## LaNi4Al6 (P-6m2, #187)
DFT-r2SCAN results
field gradient Vzz (La): -9.36 ×10²¹ V/m²
field gradient's asymmetry (La): 0.00
quadrupole coupling size (La): 46.6 MHz
highest NQR line (La): 9.99 MHz

## TaW (Imma, #74)
DFT-r2SCAN results
field gradient Vzz (Ta): -5.13 ×10²¹ V/m²
field gradient's asymmetry (Ta): 0.01
quadrupole coupling size (Ta): 393 MHz
highest NQR line (Ta): 84.3 MHz
field gradient Vzz (W): 4.33 ×10²¹ V/m²
field gradient's asymmetry (W): 0.07

## BaPr2CuO5 (P4/mbm, #127)
DFT-r2SCAN results
site moments without 4f moments (Cu): 0.61 μB

## Ba2CoTaO6 (I4/mmm, #139)
r2SCAN+U results
volume: 13.3 Å³ per atom

## CaSO3 (Ama2)
DFT-r2SCAN results
quadrupole coupling size (S): 34.6 MHz
highest NQR line (S): 17.3 MHz

## EuAl2Se2S2 (Cccm), 151Eu Mössbauer spectrum
r2SCAN+rVV10 results
isomer shift against EuF3 (Eu): -13.9 mm/s
quadrupole coupling (Eu): 8.25 mm/s
field gradient Vzz (Eu): 6.57 ×10²¹ V/m²
field gradient's asymmetry (Eu): 0.28

## RbTlI2 (R-3m, #166)
r2SCAN + spin-orbit coupling results
valence spin splitting: 0.00 meV
valence spin splitting coefficient α: 0.00 eV Å
conduction spin splitting: 0.00 meV
conduction spin splitting coefficient α: 0.00 eV Å

## Na4CdUO6 (C2/m, #12)
DFT-r2SCAN results
electrons per atom (filled shells, O 2p): 4.9
band centre from the valence band top (filled shells, O 2p): -1.72 eV